Within HSE06 hybrid DFT, a C vacancy near the interface of nitrided SiO2 on the polar faces of 4H-SiC (0.8 Å into the 4H-SiC from interface 2, the C face, (000-1), of 4H-SiC against nitrided SiO2, at a site bonded to 1 O + 3 Si) (remark: one site in one model) is found to have a net spin moment (charge state -2) of 0.00 μB and a shortest distance across the vacancy, O-Si (charge state -2) of 1.71 Å.
an As vacancy near the interface of Al2O3 on cation-terminated In0.5Ga0.5As(001) (7.9 Å into the In0.5Ga0.5As from interface 1, the upper cation-terminated (001) face of In0.5Ga0.5As against Al2O3, at a site bonded to 2 Ga + 2 In) was studied in HSE06 hybrid DFT (remark: one site in one model; the defect moves or rebonds away from this site), where its net spin moment (charge state -3) equals 0.00 μB and its shortest distance across the vacancy, Ga-In (charge state -3) equals 2.65 Å.
C_Hf near the a-HfO$_{2}$/a-SiO$_{2}$ interface (7-coordinated site (all O) in amorphous SiO$_{2}$, 0.1 Å away from interface 2) was studied in HSE06 hybrid DFT (remark: one site in one model), where its net spin moment (charge state -1) equals 1 μB, its length of the C atom's shortest bond, to O (charge state -1) equals 1.251 Å, its intrinsic atomic orbital (IAO) charge of the C atom (charge state -1) equals 0.78 e and its largest Hirshfeld spin of one atom, on Hf (charge state -1) equals 0.26 μB.